First-principles data

rhombohedral Na3VTe4 in No. 160 by r²SCAN => calculated band gap 0.34 eV
trigonal LaLuSc2Se6 in No. 156, -1.5% axial strain in the [1-100] direction by PBEsol => calculated band gap 0.84 eV
rhombohedral Mg4RhPd2Ag in No. 166, biaxial ε∥ = +1%, (0001) plane by r²SCAN => calculated band gap 0.00 eV
monoclinic C14H18Au2Cl4N2 in No. 12, biaxial ε∥ = +0.75%, (001) plane by r2SCAN+D4 => calculated band gap 1.81 eV
La4PdPt3Si4 in Cc by PBEsol+DMFT => calculated band gap 0.00 eV
trigonal HfW2O8 in No. 164 by HSE06+D3(BJ) => calculated band gap 5.10 eV
β-Bi2O3 by HSE06 => calculated band gap 2.64 eV; vs measured: band gap 2.58 eV (β, indirect)
MoAu2 in Cmcm by PBEsol => calculated band gap 0.00 eV